Calculated properties

IrPd3(010) slab (space group P21/m), 5.8 Å film; DFT (LDA); work function: 5.40 eV
ordered LiBr0.75Cl0.25 (space group Pm-3m); DFT (LDA); volume: 18.0 Å³/atom
Mo2NbS3Se3 (space group P3m1), point defect Mo_Nb[0], 36-atom cell; GFN1-xTB (tight binding); density of states within about 0.4 eV of the Fermi level: 0.318 states/eV per atom
Zn4TeS2Se (space group Pm); Stillinger-Weber (force field); transverse speed of sound in a polycrystal: 2.719 km/s; elastic Debye temperature: 319.1 K